* isolated Zn adatom on a 1T-PtS<sub>2</sub> monolayer: rev-vdW-DF2 (remark: the same calculation in r2SCAN+rVV10 missed its lab check on metal adatoms) adsorption energy from the free atom (negative if bound) -0.198 eV
* zincblende ZnSe, platinum interstitial: DD-RSH-CAM (remark: a lower state may be missing; spin-orbit coupling matters here, and is left out; less sure for a partly filled d or f shell; this method missed its lab check) transition level above valence band (+2/0) 0.82 eV, transition level below conduction band (+2/0) 2.26 eV
* diamond cubic Si, nitrogen interstitial, in the q = +1 charge state: r²SCAN + T-matrix (remark: not checked against measurements; rough, as an atom is too loosely held to be harmonic) lowest resonant phonon-scattering frequency (sharp or broad, from the scattering phase shifts) 2.2 THz
* C in Fd-3m, As on C's site next to interstitial H, net spin 1 μB at charge +1 and 0 μB at charge 0, in a metastable form at charge +1: HISS (remark: the pair isn't bound at some charges; this method missed its lab check) transition level above valence band (+1/0) 2.42 eV, transition level below conduction band (+1/0) 3.60 eV